Calculated properties

* monoclinic Be6Hg2Mg3ZnTe12 in Cm: r2SCAN energy of formation -0.49 eV/atom
* tetragonal Fe4Co3Pd(110) in I4_1/amd, 6.1 Å film: PBEsol computed band gap 0.00 eV
* hexagonal Ca3AuIn3Ge2(10-10) in P-62m, 12.7 Å film: r2SCAN work function 3.18 eV
* Mg2YBiO6 in R3, neutral O vacancy (site 2 of 2), 40-atom cell, from the pure elements: LDA (remark: doubtful: it includes the strain energy of another functional's geometry) defect formation energy 3.26 eV